r2SCAN+rVV10 gives HgCaBaSb2 (Cmc21, no. 36) a Vzz at the Hg nucleus of 14.7 ×10²¹ V/m², an asymmetry parameter η of the Hg EFG tensor of 0.40, a modulus of the mercury nuclear quadrupole coupling e²Qq/h of 137 MHz and a maximum mercury nuclear quadrupole resonance (NQR) frequency of 70.5 MHz.
DFT-r2SCAN predicts that Al3PtLa2 (R-3m, no. 166) has a Vzz at the Pt nucleus of 2.49 ×10²¹ V/m² and an asymmetry parameter η of the Pt EFG tensor of 0.00.
DFT-r2SCAN predicts that amorphous Co–Cr–Zr alloy (63 at.% Co, 20 at.% Cr and 17 at.% Zr) (remark: a learned potential made the glass) has a mean coordination by solid-angle shells of 12.315 and a mean bond length by solid-angle shells of 2.66 Å.
r2SCAN with spin–orbit coupling predicts that LiBa3Ru2O9 (Cmcm) has an orbital moment per Ru atom (M ∥ a) of -0.045 Bohr magnetons and a μ_orb of Ru (spins ∥ c) of -0.019 Bohr magnetons.